Simulation summary

MgGaAlO4 [P4122] was studied in r²SCAN, where its G equals 117 GPa, its modulus of elasticity in tension equals 294 GPa, its lateral contraction ratio ν equals 0.26, its ρ_calc equals 4.55 g/cc, its modulus of hydrostatic compression equals 206 GPa and its universal anisotropy equals 0.51.